According to r²SCAN, CuAg2Co(11-20) surface (space group R3m, no. 160) (film 4.1 angstroms in thickness) has a net magnetic moment μ of 0.5 Bohr magnetons per atom. At the HSE level, Pt2Co3Fe3 (space group Fmmm, no. 69) (remark: doubtful: it relaxed to a cell whose proportions differ from the given one's by over 8%) shows a computed VBM–CBM gap of 0.0 eV. At the r²SCAN level, a neutral vacant aluminum site (Va_Al) (next to 9 Al and 3 Ni) in Al2CuNi (space group Cm, no. 8) (36 atoms per supercell) shows a DOS near EF (about ±0.4 eV) of 0.521 states/eV per atom. According to PBEsol+D3(BJ), InTeS(010) surface (space group P21/c, no. 14) (film 10.4 angstroms in thickness) has an ionization energy of 5.5 eV.